Computed values

crystal; space group; system; functional; specific surface energy [J m-2]
Mn2Zr; #194; (10-12) surface; r2SCAN meta-GGA; 2.10